First-principles data

| Crystal | Symmetry | System | Method | Remark | Result | experimental value |
|---|---|---|---|---|---|---|
| SnMgO2 | P4mm | - | mBJ | - | m_h* (harmonic average over directions) 1.944 m_e | - |
| NaAuC2N2 | R-3 | - | optB88-vdW | doubtful | m_h* (harmonic average over directions) 0.395 m_e | - |
| Mg4GeSiO8 | P3m1 | +1.6% uniaxial strain along [0001], other dimensions held | WC | - | m_h* (harmonic average over directions) 3.926 m_e | - |
| half-Heusler ZrCoBi | - | - | LDA | - | m_h* (harmonic average over directions) 1.209 m_e | - |
| ordered In0.5Ga0.5AlO3 | R3 | under biaxial strain of +1.2% in the (0001) plane | WC | - | m_h* (harmonic average over directions) 2.333 m_e | - |
| NaSb2NbO6 | P4mm | - | PBE+D3(BJ) | - | m_h* (harmonic average over directions) 1.125 m_e | - |
| Hf3ZrO8 | C2/m | - | LAK | - | m_h* (harmonic average over directions) 1.998 m_e | - |
| NaAlTe2 | I4/mcm | ε_[100] = +3%, uniaxial | SCAN | doubtful | m_h* (harmonic average over directions) 0.715 m_e | - |
| ordered Ta0.5Nb0.5SbO5 | Pm | - | r2SCAN | - | m_h* (harmonic average over directions) 1.882 m_e | - |
| SbPO5 | C2/c | - | optB88-vdW | - | m_h* (harmonic average over directions) 3.498 m_e | - |
| MgCdZnO3 | P3m1 | ε_[1-100] = -1.5%, uniaxial | PBE+D3(BJ) | - | m_h* (harmonic average over directions) 1.155 m_e; E(ε) − E(0) 1.442 meV/atom; uniaxial stress (+ tensile, − compressive) -2.841 GPa | - |
| Ga2AlN3 | Imm2 | ε_[010] = +2%, uniaxial | r2SCAN+rVV10+SOC | - | m_h* (harmonic average over directions) 0.594 m_e; E(ε) − E(0) 4.070 meV/atom; uniaxial stress (+ tensile, − compressive) 5.872 GPa | - |
| matlockite-type BaFCl | - | - | WC | - | m_h* (harmonic average over directions) 1.504 m_e | - |
| LaSi2NbO8 | I-4m2 | (100) biaxial strain, ε_∥ = +2.4%, ε_⊥ = 0 | PBE | - | m_h* (harmonic average over directions) 1.201 m_e | - |
| LaYAl2O6 | R32 | - | r2SCAN+D3(BJ) | doubtful | m_h* (harmonic average over directions) 1.038 m_e | - |
| Li6NbAsO8 | P2 | ε_[010] = +3%, uniaxial | vdW-DF-C09 | - | m_h* (harmonic average over directions) 1.918 m_e; E(ε) − E(0) 3.525 meV/atom; uniaxial stress (+ tensile, − compressive) 4.027 GPa | - |
| ScGa2AlO6 | R3 | ε_[0001] = -1.2%, uniaxial | GLLB-SC | - | m_h* (harmonic average over directions) 1.277 m_e | - |
| YLuAl2O6 | I-42m | - | r2SCAN | doubtful | m_h* (harmonic average over directions) 1.327 m_e | - |
| Pb3SnTi2O9 | P4/mmm | - | PBE+U | doubtful | m_h* (harmonic average over directions) 0.515 m_e | - |
| WO3 | Cmcm | -1% uniaxial strain along [100] | PBEsol | doubtful | m_h* (harmonic average over directions) 1.622 m_e | - |
| CsI | Pm-3m | keeping the TlI lattice | PBE | doubtful | m_h* (harmonic average over directions) 0.686 m_e | - |
| ordered Ga0.25Al0.75P0.25As0.75 | Cm | ε_[010] = -0.8%, uniaxial | PBE | - | m_h* (harmonic average over directions) 0.218 m_e; E(ε) − E(0) 0.528 meV/atom; uniaxial stress (+ tensile, − compressive) -0.899 GPa | - |
| trigonal Se | - | under biaxial strain of +1% in the (0001) plane | LDA | doubtful: it relaxed to a cell whose proportions differ from the given one's by over 8% | m_h* (harmonic average over directions) 0.186 m_e; E(ε) − E(0) 0.567 meV/atom; average in-plane stress (tensile positive) 0.413 GPa | unstrained Se (trigonal, P3121): hole mass = 1.4 m_e (density-of-states) |
| AlB5N6 | P-62m | - | r2SCAN+D3(BJ) | - | m_h* (harmonic average over directions) 0.965 m_e | - |
| KLaZr2O6 | P4/mmm | - | SCAN | doubtful | m_h* (harmonic average over directions) 1.630 m_e | - |
| AsB3O6 | C2 | +2% uniaxial strain along [001] | PBEsol | - | m_h* (harmonic average over directions) 2.476 m_e; E(ε) − E(0) 1.802 meV/atom; uniaxial stress (+ tensile, − compressive) 3.053 GPa | - |
| ordered Na0.25Li1.75O | Cm | under biaxial strain of +1% in the (010) plane | PBE | doubtful | m_h* (harmonic average over directions) 2.342 m_e | - |
| chalcopyrite AgAlTe2 | - | under biaxial strain of -0.8% in the (001) plane | r2SCAN | - | m_h* (harmonic average over directions) 0.319 m_e | - |
| LaZrTaO6 | P312 | - | PBEsol | doubtful | m_h* (harmonic average over directions) 2.007 m_e | - |
| LiH2OCl | Cmcm | under biaxial strain of -0.75% in the (100) plane | r2SCAN | doubtful | m_h* (harmonic average over directions) 1.581 m_e | - |
| In5AlN6 | P31m | - | vdW-DF-cx | doubtful: the gap is so narrow that the bands may be inverted | m_h* (harmonic average over directions) 0.120 m_e | - |
| Ga4P2AsSb | P-42m | - | PBE+D3(BJ) | - | m_h* (harmonic average over directions) 0.084 m_e; Voigt–Reuss–Hill shear modulus 41.64 GPa; isotropic Young's modulus in the Voigt–Reuss–Hill (VRH) scheme 103.3 GPa; single-crystal elastic constant C11 104.4 GPa; single-crystal elastic constant C12 46.73 GPa | - |